First-principles data

At the MACE-MPA-0 (machine-learned potential) level, HfZrTi2Se8 (Pmm2, no. 25) shows a lowest q = 0 optical phonon frequency ν_opt (minus sign if imaginary) of -106.1 cm-1.
At the DFT-PBE level, MgCdTe2 (R3m, no. 160) ((0001) in-plane biaxial strain of -0.75%) shows an electron effective mass m* of 0.12 m_0.